DFT-PBEsol gives Br substituting for Se in a sheet of WSSe (1 in 12) (remark: doubtful) a substitution energy of 1.57 eV.
MACE-MPA-0 (machine-learned potential) predicts that Sn substituting for Ga (site 2 of 2) in GaAlN2 in P3m1 (1 in 8) has a substitution energy of 2.03 eV.
MACE-MPA-0 (machine-learned potential) gives an Ir_Ru center in TaRuSb in #216 (substituted fraction x = 1/8) a substitution energy of -0.16 eV.
rev-vdW-DF2 predicts that W substituting for Mo in 2H-MoTe2 in P63/mmc (under +2% of biaxial strain in the (0001) plane, 1 in 8) has a substitution energy of 0.60 eV.
MACE-MPA-0 (machine-learned potential) predicts that vanadium substituting for tungsten in ordered W0.5Mo0.5GeSi in #99 (substituted fraction x = 1/4) has a substitution energy of -0.56 eV.
PET-OMAD-S (machine-learned potential) gives a Pb_In center (next to 4 Sb) in In3PSb2 in #156 (substituted fraction x = 1/12) a substitution energy of 0.72 eV.
PET-OMAD-S (machine-learned potential) predicts that a Sb_Si center (next to 3 Ge, 5 Mo and 2 Si) in Mo3GeSi5 in #42 (substituted fraction x = 1/15) has a substitution energy of 2.12 eV.
r2SCAN+rVV10 gives a Sn_As center in ordered LiZnAs0.25P0.75 in #215 (substituted fraction x = 1/4) (remark: doubtful) a substitution energy of 2.38 eV.
SevenNet-l3i5 (machine-learned potential) gives a Cu_Mn center in MnFe2Al in #139 (substituted fraction x = 1/8) a substitution energy of 1.04 eV.
DFT-PBE gives a Na_Rb center in bcc rubidium (substituted fraction x = 1/32) a substitution energy of 0.15 eV.
DFT-PBE gives Ti substituting for Al in ScAlCl6 in R-3 (1 in 4) a substitution energy of -0.45 eV.
revTPSS predicts that an In_Mo center (next to 5 S and 1 Se) in ordered W0.5Mo0.5S1.25Se0.75 in #8 (substituted fraction x = 1/4) (remark: doubtful: it includes the strain energy of another functional's geometry) has a substitution energy of 5.13 eV.